formula & symmetry & functional & remark & energy of mixing from Fr3K2AgSb2 and Fr3K2AgP2 in the R-3m structure [meV/atom] \\
\hline
AgK$_2$Fr$_3$SbP & R3m, no. 160 & CAM-B3LYP & doubtful: it includes the strain energy of another functional's geometry & 1.795 \\